Simulation summary

| crystal | space group | method | result |
|---|---|---|---|
| La6PdZn | I4/mmm | r2SCAN | field gradient Vzz (Pd) -1.85 ×10²¹ V/m²; field gradient's asymmetry (Pd) 0.00; quadrupole coupling size (Pd) 29.5 MHz; highest NQR line (Pd) 8.84 MHz; field gradient Vzz (Zn) -2.75 ×10²¹ V/m²; quadrupole coupling size (Zn) 8.11 MHz |
| Hf3Ni2IrGa3 | P-62m | r2SCAN | field gradient Vzz (Hf) -3.44 ×10²¹ V/m² |
| Pd3Au2Sn2 | R-3m | r2SCAN | field gradient Vzz (Au) -10.5 ×10²¹ V/m²; field gradient's asymmetry (Au) 0.00; quadrupole coupling size (Au) 138 MHz; highest NQR line (Au) 69.1 MHz |
| NpIr2 | Fd-3m | r2SCAN | field gradient Vzz (Ir) -25.7 ×10²¹ V/m²; field gradient's asymmetry (Ir) 0.00; quadrupole coupling size (Ir) 507 MHz; highest NQR line (Ir) 253 MHz |
| Bi2IrSe4Cl | C2/m | r2SCAN+rVV10 | field gradient Vzz (Ir) 8.80 ×10²¹ V/m²; field gradient's asymmetry (Ir) 0.74 |
| IrPdAl2 | P4/mmm | r2SCAN | field gradient Vzz (Ir) -10.1 ×10²¹ V/m²; field gradient's asymmetry (Ir) 0.00; quadrupole coupling size (Ir) 198 MHz; highest NQR line (Ir) 99.2 MHz |
| CaPd2PtB | P4/mmm | r2SCAN | field gradient Vzz (Pt) -18.1 ×10²¹ V/m²; field gradient's asymmetry (Pt) 0.00 |
| Ti2Pt2Cu2ZnAl | P-4m2 | r2SCAN | field gradient Vzz (Pt) -4.98 ×10²¹ V/m²; field gradient's asymmetry (Pt) 0.89 |
| Ag15AuIn4 | P4/mmm | r2SCAN | field gradient Vzz (Au) 2.10 ×10²¹ V/m²; field gradient's asymmetry (Au) 0.00; quadrupole coupling size (Au) 27.8 MHz; highest NQR line (Au) 13.9 MHz |
| IrV2Te6 | C2/m | r2SCAN | field gradient Vzz (Ir) 10.9 ×10²¹ V/m²; field gradient's asymmetry (Ir) 0.22; quadrupole coupling size (Ir) 214 MHz; highest NQR line (Ir) 108 MHz |
| EuPdPt | Imma | r2SCAN | field gradient Vzz (Pt) -26.6 ×10²¹ V/m²; field gradient's asymmetry (Pt) 0.03 |
| MgAuZnGa | R3m | r2SCAN | field gradient Vzz (Au) 20.1 ×10²¹ V/m²; field gradient's asymmetry (Au) 0.00 |